First-principles data

1. ruthenium (0001) with an overlayer of platinum (strain −1%, temperature 300 °C, pressure 10000 Pa): our DFT code (PBE) lowest ΔE for place exchange with the second layer 0.52 eV, E<sub>a</sub>(O + H) 0.66 eV, log10(cleaning time/s) -6.08
2. Os(0001) at +1.8% strain, 280 °C, 10000 Pa: VASP (RPBE) lowest ΔE for place exchange with the second layer 0.00 eV, E<sub>a</sub>(O + H) 1.53 eV, OH + H reaction barrier 1.01 eV, log10(cleaning time/s) 1.45